How well do first-principles methods describe Hg3S2I2 (Imma)?

Band gap
- experiment: 2.25 eV (indirect)
- calculated, HSE: 2.42 eV
- calculated, HSEsol: 2.35 eV
- calculated, r²SCAN+rVV10: 1.85 eV

Density
- experiment: 7.045 g/cm³ (orthorhombic, X-ray density)
- calculated, HSEsol: 6.92 g/cm³
- calculated, r²SCAN+rVV10: 6.98 g/cm³